First-principles data

BiScTe3 (space group #160)
functional: derived from perturbation theory for the dielectric response (r²SCAN)
largest principal refractive index: 4.02
mean Born effective charge Z* of bismuth: 4.44 e

SnTe (tin telluride) (space group #62)
functional: derived from perturbation theory for the dielectric response (r²SCAN)
largest principal refractive index: 4.83
mean Born effective charge Z* of tin: 3.73 e

Bi2Sb2Te3Se3 (space group #160)
functional: derived from perturbation theory for the dielectric response (r²SCAN)
largest principal refractive index: 5.09
mean Born effective charge Z* of bismuth: 5.70 e

wurtz-stannite Li2CdSnS4
functional: derived from perturbation theory for the dielectric response (r²SCAN)
largest principal refractive index: 2.18
mean Born effective charge Z* of tin: 2.93 e